SrCaBi₂O₆ (space group R3, No. 146), biaxially strained by -1.5% in the (101̄0) plane
functional: r2SCAN+D3(BJ)-ATM
one-third of the trace of the high-frequency dielectric tensor: 4.585
directionally averaged long-wavelength refractive index: 2.141

NaScTiPbO6 (space group R3)
functional: SG4
one-third of the trace of the high-frequency dielectric tensor: 5.745
directionally averaged long-wavelength refractive index: 2.397
Δn (ne − no): -0.026